DFT results

We ran PBEsol ΔSCF on r²SCAN+rVV10 geometries on a B atom (bonded to 4 H and B, and to Ti of the surface) of intact adsorbed B2H6 on bare (001) surface of C54-TiSi2 (coverage 0.64 per nm²) (remark: its lab check passed, but had no case like this; the thin slab distorts; the surface is metastable, as it has a lower form; at best metastable, as a reacted form is lower) and found that its B 1s core-level binding energy relative to EF (calibrated against one experimental peak) is 190.01 eV. We ran HSE06+rVV10 on r²SCAN+rVV10 geometries on lone chromium adatom on suspended monolayer 1H-WS2 with one oxygen dopant replacing an S atom of the upper face (where it lands from above, in a periodic sheet of 81 atoms) and found that its E_HOMO − E_vac (atom side) is -4.13 eV and its LUMO level, with the atom-side vacuum level as zero is -3.82 eV. We ran transition-state theory on optB88-vdW//r²SCAN+rVV10 on CF3COOH adsorbed on clean (0001) facet of Ru (1.01 nm² cell) (remark: not checked against measurements) and found that its activation energy of non-dissociative desorption at 250 °C (Arrhenius) is 1.07 eV, its log10(k_des/s⁻¹) for molecular desorption at 150 °C is 5.5, its log10(k_des/s⁻¹) for molecular desorption at 250 °C is 7.9, its log10(k_des/s⁻¹) for molecular desorption at 350 °C is 9.6 and its log10(k_des/s⁻¹) for molecular desorption at 450 °C is 10.7. We ran DD-r²SCAN on Ni on the Si site (Ni_Si) in zinc-blende carborundum (in its lowest form at each charge) (remark: not checked against measurements) and found that its relaxation volume ΔV_rel of the 0 charge state is 1.9 Å3, its slope of the defect formation energy versus biaxial strain in the (001) plane (tensile positive) for charge state 0 is -37 meV/%, its dE_f/dε for uniaxial stress ∥ [110] (ε > 0 in tension, q = 0, min. over orientations) is -43 meV/% and its strain sensitivity of the defect formation energy under [110] uniaxial tensile stress, signed maximum over orientations (q = 0) is 3 meV/%. We ran PBEsol on a rutile cell of 8 TiO2 formula units with substitution of 1 Be for Ti and 2 F for O (lowest arrangement found, stress-free, space group Cm, the ideal rutile cell's axes a ≤ b) (remark: the same calculation in r2SCAN+rVV10 missed its lab check; the cell is polar, so this may be a frozen ferroelectric's response; undoped rutile TiO2 comes out much too soft) and found that its soft-mode frequency ωs in the a direction is 83 cm⁻¹, its soft phonon frequency for polarization along b is 172 cm⁻¹, its c-axis soft-mode frequency is 92 cm⁻¹, its soft-mode fraction of the ionic dielectric constant along a is 0.16, its soft-mode share of the b-axis lattice permittivity is 0.53 and its soft-mode fraction of the ionic dielectric tensor component ε_ion,cc is 0.21. When the reaction SiCl2CH3* → SiClCH3* + Cl* on Ni-terminated δ-Ni2Si(100) (axes b < a < c) is calculated with rev-vdW-DF2 (remark: this method missed its lab check), the energy barrier for the surface reaction from the adsorbed initial state is 0.23 eV. When gaseous Ge(O)H2⁻ (doublet, anion of: dihydridooxogermanium) is calculated with ωB97X-D3(BJ), the zero-point energy is 0.408 eV. We ran PBEsol on HSE06 geometries on the O self-interstitial (O_i) in ordered Hf0.5Zr0.5O2 (space group Pc) (polar orthorhombic phase, Hf and Zr in alternate (001) planes, charge -1, spin 1/2, about C1 symmetry, nucleus: Zr with 8 O at 2.07 to 2.51 Å, 2.11 Å from the atom with the most spin) (remark: this charge is never the stable one; the isotropic part lacks core polarization) and found that its ⁹¹Zr dipolar hyperfine term T (A∥ = a_iso + 2T) is -0.96 MHz.